Computed values

Task: estimate the r2SCAN with semicore states result for a Zn atom (bonded to 4 O at 1.91 to 2.02 Å) in a-InGaZnO4 cooled at a rate of 3 × 10¹² K/s (defect-free, quenched sample 2) (remark: such values missed their lab check; a learned potential made the glass).
Answer: C_Q (e²qQ/h) of ⁶⁷Zn -20.7 MHz